DFT results

We ran PET-OMat-S (machine-learned potential) on ScAgHf2O6 (I-42m) and found that its min. optical phonon freq. at Γ (imag. as negative) is -231.1 cm-1. When Ta2O5 (Cmmm) is calculated with GLLB-SC, the hole effective mass (harmonic mean over directions) is 2.583 m_e.